Calculated properties

Crystal	Space group	Functional	Incompressibility [GPa]
orthorhombic IrMo2ReTa4	Pmmm	GGA-PBEsol	275
monoclinic BiInAu	C2/m	GGA-PBEsol	62